Computed values

crystal, space group, method, orbital magnetic moment of yttrium with spins along c [μB], orbital magnetic moment of gallium with spins along c [μB], Y orbital magnetic moment (spin quantization axis along a) [μB], Ga orbital magnetic moment (spin quantization axis along a) [μB]
YFe2Ga, Pmma, r2SCAN + spin-orbit coupling, -0.004, 0.000, -0.005, -0.003